Computed values

## SiSn in Pmma, (001) surface, 6.0 Å film, hydrogen-capped
PBEsol results
electron affinity (EA): 4.00 eV

## Sn2SSe2Te in Pm, sheet, 1 layer
PBEsol+D3(BJ) results
remark: doubtful
electron affinity (EA): 5.32 eV

## roquesite (CuInS2), (110) surface, 7.8 Å thin film
PBE results
electron affinity (EA): 4.35 eV
measured: CuInS2 (chalcopyrite, I-42d): electron affinity 4.04 eV

## beta-HfNI, free-standing 2D crystal, 1L
LDA results
electron affinity (EA): 4.33 eV

## (110)-oriented zinc blende AlP surface in F-43m, no. 216, 9.7 Å thin film
LDA results
electron affinity (EA): 5.06 eV

## matlockite-type SrFBr in P4/nmm, (100) surface, 6.3 Å film
PBE results
electron affinity (EA): 1.69 eV

## (010)-oriented MgZnO2 surface in Pmc21, no. 26, 11.2 Å thin film
LDA results
electron affinity (EA): 3.51 eV

## (11-20)-oriented wurtzite SiC surface, 9.2 Å slab, dangling bonds saturated with H
MS2 results
electron affinity (EA): 2.15 eV

## Bi2Sb2Se3S3 in Cm, sheet, 2 layers
PBE0@PBE results
remark: doubtful
electron affinity (EA): 4.91 eV

## (110)-oriented Cs2PtH3F3 surface in Fmm2, no. 42, 12.4 Å thin film
PBEsol results
electron affinity (EA): 2.99 eV

## TaVO5 in P21/m, (010) surface, 7.4 Å film
HSE06 results
electron affinity (EA): 4.59 eV

## LiNbO3, (10-11) film, about 9 Å thick, with S for the outermost O
optB88-vdW results
electron affinity (EA): 4.54 eV